double perovskite Sr2AlTaO6 (space group Fm-3m)
functional: HSE06
calculated Eg (direct): 5.22 eV
calculated band gap in the presence of spin-orbit coupling: 5.12 eV

KCu3Te2 (space group C2/m)
functional: r2SCAN+rVV10
density: 5.90 g cm⁻³
decomposition energy ΔEd (compound minus competing phases): 25 meV atom⁻¹
E_coh per atom: 3.44 eV atom⁻¹

BaSrDy4O8 (space group Pmc21)
functional: r2SCAN
mean atomic volume: 15 Å^3/atom

AgI (space group P63mc)
functional: r2SCAN+rVV10
E_form: -0.3 eV atom⁻¹
experimental value: AgI (phase not stated): formation enthalpy = -61.8 kJ/mol (298 K)